Calculated properties

Q: What does DFT-r2SCAN give for an In atom (bonded to 5 O at 2.08 to 2.24 Å) (the higher in coupling of 2 such) in amorphous In-Zn oxide (In:Zn = 5:1) (defect-free, quenched sample 2) (remark: such values missed their lab check, which had only other elements; a learned potential made the glass)?
A: The quadrupole coupling C_Q of ¹¹⁵In is 287 MHz and the field-gradient asymmetry η is 0.52.